the first intermediate in the aqueous cleavage of the Si-N bond of Si(NH2)2-NH in the ring Si(NH2)2NH(SiH2NH)3 (a cluster model of silicon nitride) by water (helped by H3PO4) (3 further explicit waters, etchant at 1 mol/L, associative path; at this point: adduct) was studied in B3LYP-D4/C-PCM, where its distance between the central Si and the leaving N equals 1.796 Å, its new-bond length d(Si–O) equals 1.811 Å and its ∠(new ligand–central atom–leaving group) equals 94 deg.
the second intermediate in the NH3-assisted hydrolysis of the Si–N bond of Si(NHSiH3)(NH2)2-NH2 (silicon nitride cluster model) in aqueous solution (3 further explicit waters, etchant at 1 mol/L, associative path; at this point: adduct) was studied in B3LYP-D4/C-PCM, where its distance between the central Si and the leaving N equals 1.762 Å, its new-bond length d(Si–O) equals 1.678 Å and its ∠(new ligand–central atom–leaving group) equals 118 deg.
Within B3LYP-D4/C-PCM, the first transition state in the aqueous cleavage of the Si-N bond of Si(OSi(OH)3)(OH)2-NHSiH3 (a cluster model of nitride with silica on it) by HF with H3PO4 (3 further explicit waters, etchant at 1 mol/L, its parts already together, associative path; at this point: Si-F forms) is found to have a distance between the central Si and the leaving N of 1.863 Å, a magnitude of the unstable-mode frequency of 150 cm-1, a r(Si–F, forming) of 2.405 Å and an entering group–reaction centre–leaving group angle of 172 deg.
the first intermediate in the aqueous cleavage of the Si-N bond of Si(NH2)2(OH)-NHSiH3 (a cluster model of silicon nitride) by water (1 further explicit water, in pure water, associative path; at this point: adduct) was studied in B3LYP-D4/C-PCM, where its distance between the central Si and the leaving N equals 1.743 Å.
Within B3LYP-D4/C-PCM, SiF3-NHBH2 + H2O (aq), TS3 of Si-N cleavage, SiBN cluster model (3 further explicit waters, in pure water, associative path; at this point: Si-N breaks) is found to have a distance between the central Si and the leaving N of 2.225 Å and a magnitude of the unstable-mode frequency of 148 cm-1.
Within B3LYP-D4/C-PCM, Int-2 in the breaking of the silicon–nitrogen bond of SiF3–NHSiF3 (cluster model for silicon nitride) by aqueous F⁻ (3 further explicit waters, etchant at 1 mol/L, associative path; at this point: adduct) is found to have a distance between the central Si and the leaving N of 1.804 Å, a new-bond length d(Si–O) of 1.963 Å and a ∠(new ligand–central atom–leaving group) of 88 deg.
the fifth transition state in the aqueous cleavage of the Si-N bond of Si(OSiH3)(NH2)2-NHSiH3 (a cluster model of silicon oxynitride) by H3PO4 with H3O⁺ (3 further explicit waters, etchant at 1 mol/L, its parts already together, associative path; at this point: H transfer) was studied in B3LYP-D4/C-PCM, where its distance between the central Si and the leaving N equals 1.784 Å and its magnitude of the unstable-mode frequency equals 811 cm-1.
Within B3LYP-D4/C-PCM, the first transition state, in aqueous solution, of Si-N scission in a silicon nitride cluster, Si(NH2)2(OH)-NHSiH3, by the F⁻ anion (1 further explicit water, etchant at 1 mol/L, associative path; at this point: Si-F forms) is found to have a distance between the central Si and the leaving N of 1.738 Å, a magnitude of the unstable-mode frequency of 111 cm-1, a r(Si–F, forming) of 2.139 Å and an entering group–reaction centre–leaving group angle of 79 deg.
Within B3LYP-D4/C-PCM, the first intermediate in the aqueous cleavage of the Si-N bond of Si(OSiH3)(NH2)2-NHSiH3 (a cluster model of silicon oxynitride) by HF2⁻ with NH4⁺ (3 further explicit waters, etchant at 1 mol/L, its parts already together, associative path; at this point: adduct) is found to have a distance between the central Si and the leaving N of 1.734 Å, a new-bond length d(Si–F) of 1.736 Å and a ∠(new ligand–central atom–leaving group) of 90 deg.
transition state 2 in the aqueous-phase scission of the Si-N bond of Si(CH3)(NH2)2-NHSiH3, a cluster model of SiCN, by the OH⁻ anion accompanied by N(CH3)4⁺ (3 further explicit waters, etchant at 1 mol/L, its parts already together, associative path; at this point: Si-N breaks and H transfer) was studied in B3LYP-D4/C-PCM, where its distance between the central Si and the leaving N equals 2.076 Å and its magnitude of the unstable-mode frequency equals 1090 cm-1.
the second transition state in the aqueous cleavage of the Si-N bond of Si(OSiH3)2(NH2)-NHSiH3 (a cluster model of silicon oxynitride) by H2F3⁻ (3 further explicit waters, etchant at 1 mol/L, associative path; at this point: H transfer) was studied in B3LYP-D4/C-PCM, where its distance between the central Si and the leaving N equals 1.784 Å and its magnitude of the unstable-mode frequency equals 421 cm-1.
the second intermediate in the aqueous cleavage of the Si-N bond of Si(OSi(OH)3)(OH)2-NHSiH3 (a cluster model of nitride with silica on it) by HO2⁻ (keeping its O-O bond) (3 further explicit waters, etchant at 1 mol/L, associative path; at this point: adduct) was studied in B3LYP-D4/C-PCM, where its distance between the central Si and the leaving N equals 1.998 Å.
Within B3LYP-D4/C-PCM, the third intermediate in the aqueous cleavage of the Si-N bond of Si(NH2)2(OH)-NHSiH3 (a cluster model of silicon nitride) by water (4 further explicit waters, in pure water, associative path; at this point: adduct) is found to have a distance between the central Si and the leaving N of 2.055 Å.
the transition state of the first step of aqueous silicon–nitrogen bond cleavage by H3PO4 in the silicon nitride model compound Si(OH)3–NHSi(NH2)3 (3 further explicit waters, etchant at 1 mol/L, associative path; at this point: Si-O forms) was studied in B3LYP-D4/C-PCM, where its distance between the central Si and the leaving N equals 1.842 Å, its magnitude of the unstable-mode frequency equals 147 cm-1, its r(Si–O, forming) equals 2.230 Å and its entering group–reaction centre–leaving group angle equals 79 deg.
Within B3LYP-D4/C-PCM, the second transition state in the aqueous cleavage of the Si-N bond of Si(OSiH3)(NH2)2-NHSiH3 (a cluster model of silicon oxynitride) by two HF (3 further explicit waters, etchant at 1 mol/L, its parts already together, associative path; at this point: 2 H transfers) is found to have a distance between the central Si and the leaving N of 1.720 Å and a magnitude of the unstable-mode frequency of 644 cm-1.
the first transition state, in aqueous solution, of Si-N scission in a silicon nitride cluster, SiF3-NHSiH3, by the F⁻ anion (2 further explicit waters, etchant at 1 mol/L, associative path; at this point: Si-F forms) was studied in B3LYP-D4/C-PCM, where its distance between the central Si and the leaving N equals 1.663 Å, its magnitude of the unstable-mode frequency equals 61 cm-1, its r(Si–F, forming) equals 2.878 Å and its entering group–reaction centre–leaving group angle equals 67 deg.
Within B3LYP-D4/C-PCM, intermediate 2 for water attack cleaving the Si–N bond of Si(NH2)2(OH)–NHSiH3, a cluster model of silicon nitride, in aqueous solution (1 further explicit water, in pure water, associative path; at this point: adduct) is found to have a distance between the central Si and the leaving N of 1.967 Å.